First-principles data

AM05 gives S_Cl in cesium sodium iron chloride (I4/mmm, #139) (substituted fraction x = 1/18) a total spin moment per cell of 14 μ_B and a maximum local spin moment of 3.913 μ_B. DFT (PBEsol) predicts that Mg_Ga^0 in magnesium yttrium gallium sulfide (MgYGaS4) (Imma, #74) (supercell of 28 atoms) (remark: doubtful) has a total spin moment per cell of 0.008 μ_B and a maximum local spin moment of 0.001 μ_B. SOGGA gives v_As^0 in NpAsSe (P4/nmm, #129) (supercell of 24 atoms) (remark: doubtful) a total spin moment per cell of 29.61 μ_B. r²SCAN+rVV10 predicts that a neutral Ge vacancy (6-fold site) in CdZnGeO4 (Cm) (28-atom cell) has a total spin moment per cell of 4 μ_B and a maximum local spin moment of 0.830 μ_B. DFT-LDA predicts that Sn_Cu in Cu2SiS3 (Cmc21, #36) (substituted fraction x = 1/12) has a total spin moment per cell of 0.926 μ_B and a maximum local spin moment of 0.258 μ_B. HSE06 hybrid DFT gives Ni_Sc^0 (next to 6 Br) in scandium nickel bromide (Sc7NiBr12) (R-3, #148) (supercell of 40 atoms) a total spin moment per cell of 1 μ_B and a maximum local spin moment of 0.931 μ_B. HSE12s gives Sr substituting for Mo in MgMoN2 (P63/mmc) (1 in 8) (remark: doubtful) a total spin moment per cell of 2.222 μ_B and a maximum local spin moment of 0.599 μ_B. vdW-DF2 gives Mg_W in barium tungsten oxide (Ba2WO5) (Pnma, #62) (substituted fraction x = 1/4) a total spin moment per cell of 4.007 μ_B and a maximum local spin moment of 0.707 μ_B. r2SCAN meta-GGA predicts that Zn substituting for B (site 2 of 2) in SrB4O7 (Pmn21) (1 in 16) (remark: doubtful: the cell isn't fully relaxed) has a total spin moment per cell of 1 μ_B and a maximum local spin moment of 0.256 μ_B. r2SCAN meta-GGA predicts that a neutral Cr-on-As antisite in CrAs2 (Pnn2) (36-atom cell) has a total spin moment per cell of 1 μ_B and a maximum local spin moment of 2.906 μ_B. r2SCAN meta-GGA gives Mg_Cu in cupric molybdate-III (P-1, #2) (substituted fraction x = 1/4) (remark: not the ground state) a total spin moment per cell of 3 μ_B and a maximum local spin moment of 0.692 μ_B. HSE06+D3(BJ) predicts that v_In^0 (site 1 of 6) in In3Se2S (P3m1, #156) (supercell of 36 atoms) (remark: doubtful) has a total spin moment per cell of 1 μ_B. r²SCAN+D3(BJ)-ATM gives Ga_As^0 in Al4GaP4As (R3m, #160) (supercell of 70 atoms) a total spin moment per cell of 2 μ_B and a maximum local spin moment of 0.216 μ_B. r2SCAN meta-GGA gives In substituting for Pb in SbPbF7 (P-1) (1 in 4) a total spin moment per cell of 1 μ_B and a maximum local spin moment of 0.227 μ_B. optB88-vdW gives Pd_V in tetragonal lanthanum orthovanadate (substituted fraction x = 1/6) a total spin moment per cell of 1 μ_B and a maximum local spin moment of 0.379 μ_B. DFT (PBEsol) predicts that Ti_Sc (site 2 of 3) in scandium indium aluminum nitride (Sc3In2AlN6) (Pmm2, #25) (substituted fraction x = 1/12) (remark: doubtful) has a total spin moment per cell of 0.430 μ_B and a maximum local spin moment of 0.105 μ_B. r2SCAN meta-GGA predicts that Se substituting for N (site 1 of 4) in Hf3N2O3 (Cm) (1 in 8) has a total spin moment per cell of 0.998 μ_B and a maximum local spin moment of 0.163 μ_B. r2SCAN meta-GGA predicts that Ti_Sc in yttrium scandium aluminum nitride (YScAl2N4) (P2/m, #10) (substituted fraction x = 1/4) (remark: doubtful) has a total spin moment per cell of 0.112 μ_B and a maximum local spin moment of 0.057 μ_B. HSE06 hybrid DFT predicts that Fe_Mo (next to 8 Mo) in ordered W0.25Mo0.75 (Fm-3m, #225) (substituted fraction x = 1/24) (remark: doubtful) has a total spin moment per cell of 2 μ_B. HSE06 hybrid DFT predicts that Be_Cu in copper(II) aluminate spinel (substituted fraction x = 1/4) has a total spin moment per cell of 3 μ_B and a maximum local spin moment of 0.829 μ_B. BLYP gives B_Ge in wurtzite-derived magnesium germanium nitride (substituted fraction x = 1/8) a total spin moment per cell of 1 μ_B and a maximum local spin moment of 0.360 μ_B. r2SCAN meta-GGA predicts that Cd_Al in Al2BeSiN4 (I-42m, #121) (substituted fraction x = 1/16) has a total spin moment per cell of 1 μ_B and a maximum local spin moment of 0.129 μ_B. r2SCAN meta-GGA gives a neutral Hg vacancy in MgHgS2 (I-42d) (40-atom cell) a total spin moment per cell of 2 μ_B and a maximum local spin moment of 0.245 μ_B. DFT (PBEsol) gives Ti_Sc (site 2 of 2) in scandium cadmium tin oxide (Sc2CdSnO6) (R3, #146) (substituted fraction x = 1/8) (remark: doubtful) a total spin moment per cell of 0.481 μ_B and a maximum local spin moment of 0.268 μ_B.